Simulation summary

According to HSE06, N_O near the SiO2/GaN polar-face interfaces (5.8 Å into the amorphous SiO2 from interface 1, the Ga face, (0001), of GaN against SiO2, at a site bonded to 2 Si, Fermi level at the VBM of GaN, against N2 molecules and O2 molecules) (remark: one site in one model; not checked against measurements) has a formation energy of the defect with charge q = +1 of 4.81 eV, a formation energy of the defect with charge q = 0 of 5.21 eV and a formation energy of the defect with charge q = -1 of 7.87 eV.

According to r2SCAN, hydrogen interstitial (H_i) in amorphous In-W oxide with In:W = 5:1 (charge -1 (hydroxyl), O–In bond lengths 2.16, 2.25 and 2.33 Å, H to next O 1.69 Å) (remark: a learned potential made the glass; this method's wavenumbers just missed their lab check) has an O-H stretching vibration wavenumber without anharmonic correction of 3305 cm-1, a d_O-H of 0.986 Å and a QB(H) of 0.61 e.

At the DD-PBE0 on HSE06 geometries level, Sr replacing La adjacent to F replacing O in hexagonal La2O3 (P-3m1) (charge +1, spin 1/2, on the O site with 6 La at a mean 2.73 Å, about C1 symmetry, nucleus: La with 7 O at 2.29 to 2.82 Å, 2.82 Å from the atom with the most spin) (remark: a lower, rearranged state exists) shows a local spin population from Voronoi analysis of 0.000 electrons.

At the r2SCAN level, Sc on Zr's site next to Ta on Zr's site in monoclinic ZrO2 (P21/c) (charge 0) (remark: such values missed their lab check) shows an O 1s BE shift vs. the defect-free crystal in the initial-state approximation (single atom 3.1 Å from the defect centre, 3rd highest in value of 3 environments at this distance) of -0.24 eV, an initial-state ΔEB(O 1s) w.r.t. perfect crystal (one atom at r = 3.1 Å from defect center, 2nd highest value of 3 site types at this r) of 0.19 eV, an initial-state O 1s ΔBE referenced to the defect-free host (1 atom, distance to defect center 3.1 Å, algebraic maximum over 3 nonequivalent sites at that distance) of 0.31 eV, a defect-induced change in the 1s binding energy of one oxygen atom 3.2 Å from the center of the defect (initial-state model, relative to the perfect crystal) of -0.18 eV, a defect-induced change in the 1s binding energy of one oxygen atom 3.7 Å from the center of the defect (initial-state model, relative to the perfect crystal) of 0.24 eV and a defect-induced change in the 1s binding energy of one oxygen atom 3.9 Å from the center of the defect (initial-state model, relative to the perfect crystal) of -0.16 eV.

According to HSE06 on r²SCAN geometries, an O atom (bonded to 1 Ga and 3 Zn at 1.83 to 2.04 Å) in amorphous Ga-Zn-O with Ga:Zn = 2:1 (quenched sample no. 6, free of defects) (remark: such values missed their lab check; a learned potential made the glass) has an electric quadrupole coupling constant C_Q of the O-17 nucleus of -2.64 MHz.

According to RPBE on rescaled r²SCAN geometries, C migration by the interstitial mechanism in V2N (P-31m) (on the way C takes a site of N and pushes that atom out) (remark: not checked against measurements; the lowest interstitial has a host atom off its site, which may take a high barrier to reach; in the undisturbed crystal it would dissolve less, bind to vacancies more strongly and perhaps move faster) has a classical migration barrier in the [001] direction (no zero-point correction) of 2.52 eV and a diffusion barrier along [001] with r2SCAN zero-point correction of 2.51 eV.

According to r²SCAN-D4//ωB97X-D3(BJ), the gas-phase addition Ta((CH3)3CN)(N(CH3)2)3 + HCl → Ta((CH3)3CNH)(N(CH3)2)3Cl (remark: not checked against measurements) has an enthalpy of reaction at 298 K of -151.6 kJ mol⁻¹.

At the r2SCAN level, a Zn atom (neighbours O at 1.89, 1.96, 1.99 and 2.00 Å; nearest metal Zn at 2.92 Å; 2.22 Å from the defect) at an O vacancy (charge +2; the missing O was bonded to 2 In and 2 Zn; nearest metals Zn at 2.2 Å, In at 2.5 Å, In at 2.6 Å, Zn at 2.7 Å and Zn at 3.1 Å) in amorphous In-Zn-O with In:Zn = 1:2 (remark: such values missed their lab check; a learned potential made the glass) shows an electric quadrupole interaction constant C_Q(⁶⁷Zn) of 22.2 MHz and an EFG tensor asymmetry of 0.57.

At the HSE06 on r²SCAN+rVV10 geometries level, Si-doped 180° (010) domain wall (Si on the Hf site) in the polar orthorhombic Pca2_1 phase of HfO2 (with the tetragonal pattern reversed and the polar layers in register, which is locally Pbca, at -2% biaxial strain across the polar axis, charge 0, defect at (0, 0, 0) of the non-polar parent's cell, one defect per 52 Å² of wall, wall moving with oxygen crossing the cation plane) (remark: not checked against measurements; a lower path may be missing) shows a barrier to the wall stepping through the defect in the more favorable direction of 0.388 eV, a barrier to the wall stepping through the defect in the less favourable direction of 0.791 eV, a maximum cumulative energy rise as the domain wall passes the defect, easier direction of 1.184 eV and an Ea for domain-wall motion past the defect (overall, hard direction) of 1.200 eV.

According to PBEsol, the [1-210] step (for a miscut toward (10-10)) on the (10-11) surface of Co (P63/mmc) (6-fold coordinated Co atom (cutoff 2.92 Å) on the unreconstructed (20-21) vicinal surface, monolayer-high steps, 8.0 Å wide terraces with closely spaced top two planes, edge termination second lowest in PBEsol energy, with 6-fold coordinated Co as its least coordinated atom) has a displacement Δz from the ideal bulk site along the outward normal of the vicinal surface of -0.13 Å, an average relative bond-length change Δd/d_bulk of -2.7 %, an occupied d-band center relative to the Fermi level of -2.02 eV and an atomic magnetic moment of 1.86 μ_B.

At the r2SCAN level, an O atom (bonded to 2 In and 2 Ga; 3.68 Å from the defect) at an O vacancy with one H 3.5 Å away (charge -1; as H on metal; the missing O was bonded to 3 In and 1 Zn; the metals nearest to the vacant site are In at 1.9 Å, In at 2.2 Å, In at 2.2 Å, In at 2.4 Å and Zn at 2.9 Å) in amorphous mixed oxide of indium, gallium and zinc in the atomic proportions 4:2:3 (remark: not checked against measurements; a learned potential made the glass; it may ionize in a larger cell; metals trap two of the electrons, and in HSE06 such forms are almost never as stable as charge +1; without the cell's charged background, about 0.2 eV higher per unit of positive charge; with the core hole its sign may differ) shows an initial-state O 1s core-level shift (CLS) from the mean O binding energy in the defect-free film of 0.26 eV and an initial-state O 1s core-level binding energy shift relative to the same atom in the defect-free structure of 0.07 eV.

According to r²SCAN+rVV10, a surface O atom (bonded to H and Si, and to Fe of the adsorbate; level with the adsorbate-free surface's top heavy atom) beside the adsorbed product of the step O-Fe(C5H5)* + H2O → O-Fe(OH)* + CpH (earlier: FeCp2 binds at O-H and loses Cp as CpH) on α-cristobalite SiO2 (101) with silanol number αOH = 4.9 nm⁻² (single silanols) (adsorbed at an areal density of 0.61/nm²) (remark: the product may have lower forms) has an O–H bond length of 0.97 Å, an O–Si bond length of 1.66 Å and an O(surface)-Fe(adsorbate) bond distance of 2.21 Å.

According to r²SCAN-D4//ωB97X-D3(BJ), the association complex formed by SiH3Br and AlH3 in the gas phase before they exchange ligands to yield SiH4 and AlH2Br (total electron spin 0) (remark: not checked against measurements) has a 298 K enthalpy referenced to the isolated reactants of -35.4 kJ mol⁻¹.

According to PBEsol, the band of the antisymmetric deformation of CH3 bonded to three Ru (2 modes per cell) at the reacting site after the step OMe* → O* + CH3* (earlier: OMe is adsorbed alone) on bare Ru(0001) surface (1.0 nm² supercell) (remark: such values missed their lab check in r2SCAN+rVV10; the product may have lower forms) has an intensity-weighted mean harmonic frequency of 1227 cm-1.

At the harmonic transition-state theory on RPBE//rev-vdW-DF2 level, the conversion of adsorbed CHCHCCH(O)CH2CH2CC and adsorbed oxygen into adsorbed CHCHCCH(O)CH2CHCC and adsorbed OH on Rh(100) shows a 200 °C forward rate constant per site at unit coverages, log10(k/s⁻¹) of 0.9, a 300 °C forward rate constant per site at unit coverages, log10(k/s⁻¹) of 2.9, a 400 °C forward rate constant per site at unit coverages, log10(k/s⁻¹) of 4.4 and a log10 of the reverse rate coefficient in s⁻¹ per surface site at 300 °C, for unit coverages of the reacting species of 7.5.

According to PBEsol on HSE06 geometries, Zn replacing Ga adjacent to Si replacing As in ZB GaAs (charge -1, spin 1/2, about C3v symmetry, nucleus: Ga with 1 Si at 2.38 Å and 3 As at 2.46 to 2.49 Å, 2.38 Å from the atom with the most spin, mean of 3 alike) (remark: the isotropic part lacks core polarization) has an isotropic hyperfine parameter a(⁶⁹Ga) of -6.97 MHz and an axial hyperfine coupling constant b of ⁶⁹Ga (with A∥ = a + 2b) of 2.77 MHz.